Simulation summary

compound  system  functional  remark  result
reaction Ru(cymene)(tmm)* → Ru(cyclo[C(C(CH3)2)CHCHC(CH3)CHCH])(tmm)* + H* on Ru(0001) precovered with 10.1 H per nm²  1.59 nm² cell, cymene: p-cymene, tmm: trimethylenemethane  harmonic transition-state theory on RPBE//rev-vdW-DF2  the search may have missed a lower arrangement of the layer; may be too fast, as any rise to the separated fragments isn't counted; the reactant is unbound in this method, so this means little  200 °C forward rate constant, log10(k/s⁻¹) 9.5; 300 °C forward rate constant, log10(k/s⁻¹) 10.1; 400 °C forward rate constant, log10(k/s⁻¹) 10.5
the reaction SiHF3* → SiF3* + H* on Co/Si-terminated CoSi2(110)  -  harmonic transition-state theory on r2SCAN+rVV10//rev-vdW-DF2  the same calculation in rev-vdW-DF2 missed its lab check on barriers; it probably has a faster way to split  200 °C forward rate constant, log10(k/s⁻¹) 6.9; 300 °C forward rate constant, log10(k/s⁻¹) 7.8; 400 °C forward rate constant, log10(k/s⁻¹) 8.4; log10(k_rev/s⁻¹) at 300 °C, per site at unit coverages 0.0; log10 γ at 300 °C, γ = reaction probability per gas-surface collision -5.1
CHCCH* fragmentation step giving CHC* + CH* on an Ir(100) slab  -  harmonic transition-state theory on rev-vdW-DF2  this method missed its lab check on barriers  200 °C forward rate constant, log10(k/s⁻¹) 3.1; 300 °C forward rate constant, log10(k/s⁻¹) 4.8; 400 °C forward rate constant, log10(k/s⁻¹) 6.1; log10(k_rev/s⁻¹) at 300 °C, per site at unit coverages -2.7
Mo(111) surface reaction step Al(CH3)3I(s) + MoO2I(s) → Al(CH3)2I(s) + MoO2(CH3)I(s), with (s) denoting an adsorbed surface species  -  harmonic transition-state theory on r2SCAN+rVV10//rev-vdW-DF2  the same calculation in rev-vdW-DF2 missed its lab check on barriers; a pose with a barely broken bond is lower; the path may rise further; only an estimate, as no saddle converged  common logarithm of the rate constant of the forward reaction in s⁻¹ per site, at 200 °C and unit coverages -0.4; common logarithm of the rate constant of the forward reaction in s⁻¹ per site, at 300 °C and unit coverages 1.9; common logarithm of the rate constant of the forward reaction in s⁻¹ per site, at 400 °C and unit coverages 3.5
AlH(CH3)2* → Al(CH3)2* + H* step on a NiAl(110) slab with Al/Ni termination and 1.2 iPr-amd per nm² already adsorbed  1.64 nm² cell, iPr-amd: N,N'-diisopropylacetamidinate  harmonic transition-state theory on RPBE//rev-vdW-DF2  -  200 °C forward rate constant, log10(k/s⁻¹) 12.4; 300 °C forward rate constant, log10(k/s⁻¹) 12.5; 400 °C forward rate constant, log10(k/s⁻¹) 12.6; log10(k_rev/s⁻¹) at 300 °C, per site at unit coverages 11.3; common logarithm of the reaction probability per surface collision from the gas phase at 300 °C, layer blocking not included -0.4
reaction Al(CH3CH(CH2)CH3)3* → Al(CH3CH(CH2)CH3)2* + CH3CH(CH2)CH3* on Al-terminated θ-CuAl2(001) precovered with 1.6 hfac per nm²  1.83 nm² cell, hfac: hexafluoroacetylacetonate  harmonic transition-state theory on RPBE//rev-vdW-DF2  the surface itself rearranges; it may split as it lands; the barrier may be far too high, as the top wasn't joined to the reactant; no saddle, as the path falls straight to the products; may be too fast, as any rise to the separated fragments isn't counted; the reactant is unbound in this method, so this means little  200 °C forward rate constant, log10(k/s⁻¹) -6.0; 300 °C forward rate constant, log10(k/s⁻¹) -3.2; 400 °C forward rate constant, log10(k/s⁻¹) -1.3
reaction Al(CH3CH(CH2)CH3)I2* → AlI2* + CH3CH(CH2)CH3* on Al/Cu-terminated η2-CuAl(001) (axes b < c < a)  -  harmonic transition-state theory on rev-vdW-DF2  this method missed its lab check on barriers  200 °C forward rate constant, log10(k/s⁻¹) 6.2; 300 °C forward rate constant, log10(k/s⁻¹) 7.3; 400 °C forward rate constant, log10(k/s⁻¹) 8.0; log10(k_rev/s⁻¹) at 300 °C, per site at unit coverages 8.5; log10 γ at 300 °C, γ = reaction probability per gas-surface collision 0.0
elementary step Al(N(CH3)2)Br* → AlBr* + N(CH3)2* on Al-terminated D0_23 ZrAl3(110)  -  harmonic transition-state theory on r2SCAN+rVV10//rev-vdW-DF2  the same calculation in rev-vdW-DF2 missed its lab check on barriers  200 °C forward rate constant, log10(k/s⁻¹) 3.2; 300 °C forward rate constant, log10(k/s⁻¹) 5.0; 400 °C forward rate constant, log10(k/s⁻¹) 6.3; log10(k_rev/s⁻¹) at 300 °C, per site at unit coverages 5.7
reaction Sc(MeCp)3* → Sc(cyclo[C(CH2)CHCHCHCH])(MeCp)2* + H* on Al/Sc-terminated Al3Sc(111) precovered with 15.3 Al per nm²  supercell area of 2.03 nm²  harmonic transition-state theory on r2SCAN+rVV10//rev-vdW-DF2  the same calculation in rev-vdW-DF2 missed its lab check on clean surfaces' barriers; the surface itself rearranges; may be too fast, as any rise to the separated fragments isn't counted  200 °C forward rate constant, log10(k/s⁻¹) 2.1; 300 °C forward rate constant, log10(k/s⁻¹) 3.9; 400 °C forward rate constant, log10(k/s⁻¹) 5.2; log10 γ at 300 °C, γ = reaction probability per gas-surface collision -4.1
elementary step N2O* → N2* + O* on O-covered Rh(111) with 9.9 preadsorbed O atoms per nm²  supercell area of 1.01 nm²  harmonic transition-state theory on rev-vdW-DF2  this method missed its lab check on clean surfaces' barriers; the barrier may be far too high, as the path may not begin at the reactant's lowest pose; the layer rearranges into a higher form than its reference, and a lower one may exist; the search may have missed a lower arrangement of the layer  200 °C forward rate constant, log10(k/s⁻¹) 0.1; 300 °C forward rate constant, log10(k/s⁻¹) 1.9; 400 °C forward rate constant, log10(k/s⁻¹) 3.2; common logarithm of the reaction probability per surface collision from the gas phase at 300 °C, layer blocking not included -10.6
decomposition of chemisorbed or physisorbed NH3 to surface-bound NH2 and H on Al/Ru-terminated RuAl(110)  -  harmonic transition-state theory on optB88-vdW//rev-vdW-DF2  the same calculation in rev-vdW-DF2 missed its lab check on barriers  200 °C forward rate constant, log10(k/s⁻¹) 1.4; 300 °C forward rate constant, log10(k/s⁻¹) 3.2; 400 °C forward rate constant, log10(k/s⁻¹) 4.5; log10(k_rev/s⁻¹) at 300 °C, per site at unit coverages 1.7; log10 γ at 300 °C, γ = reaction probability per gas-surface collision -3.5
reaction NiH(tmeda)Cl* + H* → Ni(tmeda)Cl* + H2* on Al-terminated Ni2Al3(10-11)  tmeda: tetramethylethylenediamine  harmonic transition-state theory on rev-vdW-DF2  this method missed its lab check on barriers  common logarithm of the rate constant of the forward reaction in s⁻¹ per site, at 200 °C and unit coverages -0.8; common logarithm of the rate constant of the forward reaction in s⁻¹ per site, at 300 °C and unit coverages 1.7; common logarithm of the rate constant of the forward reaction in s⁻¹ per site, at 400 °C and unit coverages 3.5; log10(k_rev/s⁻¹) at 300 °C, per site at unit coverages 4.8
the reaction SiIOCH3* → CH3O* + SiI* on Si-terminated HfSi(210) (axes b < c < a)  -  harmonic transition-state theory on r2SCAN+rVV10//rev-vdW-DF2  the same calculation in rev-vdW-DF2 missed its lab check on barriers  200 °C forward rate constant, log10(k/s⁻¹) 6.0; 300 °C forward rate constant, log10(k/s⁻¹) 7.3; 400 °C forward rate constant, log10(k/s⁻¹) 8.2; log10(k_rev/s⁻¹) at 300 °C, per site at unit coverages 7.5
MoO2Cl2* → MoOCl2* + O* on the Si-terminated tetragonal MoSi2(112) surface with 6.5 CH3/nm² preadsorbed  supercell area of 1.24 nm²  harmonic transition-state theory on rev-vdW-DF2  this method missed its lab check on clean surfaces' barriers; the surface itself rearranges; the layer rearranges into a higher form than its reference, and a lower one may exist; it may split as it lands; the layer has a lower arrangement that the search missed; may include a further rebuilding of the surface; may be too fast, as any rise to the separated fragments isn't counted  200 °C forward rate constant, log10(k/s⁻¹) 7.1; 300 °C forward rate constant, log10(k/s⁻¹) 8.1; 400 °C forward rate constant, log10(k/s⁻¹) 8.8
decomposition of chemisorbed or physisorbed Hf(NH2)I3 to surface-bound Hf(NH2)I2 and I on Hf/N-terminated HfN(100)  -  harmonic transition-state theory on RPBE//rev-vdW-DF2  -  200 °C forward rate constant, log10(k/s⁻¹) 6.9; 300 °C forward rate constant, log10(k/s⁻¹) 7.9; 400 °C forward rate constant, log10(k/s⁻¹) 8.6; log10(k_rev/s⁻¹) at 300 °C, per site at unit coverages 9.7
the reaction CH2CHCCH* → CH2CHCC* + H* on Si/Ti-terminated C54-TiSi2(131) (axes a < b < c)  -  harmonic transition-state theory on rev-vdW-DF2  this method missed its lab check on barriers  200 °C forward rate constant, log10(k/s⁻¹) 2.8; 300 °C forward rate constant, log10(k/s⁻¹) 4.7; 400 °C forward rate constant, log10(k/s⁻¹) 6.1; log10(k_rev/s⁻¹) at 300 °C, per site at unit coverages 6.6; log10 γ at 300 °C, γ = reaction probability per gas-surface collision 0.0